{"compound": "4H-SiC", "space_group": "P63mc", "system": "O on C's site next to Ti on Si's site, 4H polytype, charge -1, spin 1/2, on the hexagonal site of C and the quasi-cubic site of Si, about Cs symmetry, nucleus: Ti with 1 O at 2.04 Å, 3 C at 2.07 to 2.30 Å and 1 Si at 2.61 Å, part of the defect and with the most spin", "method": "PBEsol on HSE06 geometries", "spin density integrated over the atom's Voronoi cell [electrons]": 0.646}
{"compound": "polar orthorhombic Hf0.5Zr0.5O2 (space group Pca2_1) with 6.25% of the cations replaced by La and 6.25% by Ta", "system": "(001) film at +2% biaxial strain, one quasi-random Hf14Zr14La2Ta2O64 cell", "method": "PBEsol", "remark": "not checked against measurements", "lattice constant a [Å]": 5.368, "b-axis lattice constant [Å]": 5.173, "c [Å]": 5.032}